- α-MoB2 (space group P6/mmm), Se substituting for B, 12.5% Se: r2SCAN meta-GGA average DOS within approximately ±0.4 eV of the Fermi level 0.271 states/eV per atom
- Ti₅InBi₂ (space group I4/mcm, #140): DFT (PBEsol) average DOS within approximately ±0.4 eV of the Fermi level 1.031 states/eV per atom, arithmetic mean of the Voigt and Reuss shear moduli 53.79 GPa, VRH Young's modulus 139.3 GPa, C11 208.7 GPa, C12 94.15 GPa, C13 56.76 GPa
- ordered TiTa₀.₇₅Nb₀.₂₅C₂ (space group C2/m, #12), P replacing C (site 2 of 4), 12.5% P: r2SCAN+SOC average DOS within approximately ±0.4 eV of the Fermi level 0.343 states/eV per atom
- La₂RhGe (space group Amm2, #38), neutral Rh self-interstitial, 24-atom cell: DFT (PBEsol) average DOS within approximately ±0.4 eV of the Fermi level 0.769 states/eV per atom